First-principles data

crystal & system & functional & remark & result \\
\hline
fifth intermediate in the aqueous cleavage of the Si-O bond of Si(OSiH3)F2-OSiH3 (a cluster model of SiO2) by acid hydrolysis with H3O⁺ & 1 further explicit water, etchant at 1 mol/L, associative path; at this point: adduct & ωB97M-V/SMD//B3LYP-D4 & - & Wiberg bond index (WBI) for the Si-O bond to the departing group 0.35; partial charge on the central Si from IAO population analysis 2.01 e; leaving O atom charge (IAO) -0.81 e \\
the reaction MoH2Cp2* → MoH2(Cp)* + (Cp)* on Mo(110) precovered with 11.4 NH per nm² & 1.75 nm² cell & r²SCAN+rVV10//rev-vdW-DF2 & the same calculation in rev-vdW-DF2 missed its lab check on clean surfaces' barriers; it may split as it lands & transition-state energy relative to the adsorbed reactant 1.86 eV \\